Within TASK on r2SCAN geometries, rutile GeO2 (P42/mnm) with Ti on 2.08% of the Ge sites (7.5×10²⁰ cm⁻³) (periodic array of neutral dopants, at the undoped r2SCAN lattice, no spin-orbit coupling) (remark: not checked against measurements) is found to have a host-band free-carrier count per dopant of 0.00. Within HSE06 on r2SCAN geometries, Zn2SnO4 (P4122) with Ge on 6.25% of the Zn sites (1.5×10²¹ cm⁻³) (periodic array of neutral dopants, site beside 4 O, at the undoped r2SCAN lattice, site symmetry 2, no spin-orbit coupling) (remark: not checked against measurements; another form is close in energy, and other methods may prefer it; one dopant per cell can't show mixed charge states) is found to have a host-band free-carrier count per dopant of 0.00.